Computed values

gaseous Pt(O2CH), name: (formato)platinum by binary-encounter-Bethe (BEB) theory on G0W0 levels//ωB97X-D3(BJ) (remark: not checked against measurements) -> total cross section for ionization by electron impact at 70 eV 13.0 Å², total cross section for ionization by electron impact at 100 eV 12.9 Å², total cross section for ionization by electron impact at 200 eV 10.7 Å², total cross section for ionization by electron impact at 500 eV 6.52 Å², total cross section for ionization by electron impact at 1000 eV 4.01 Å²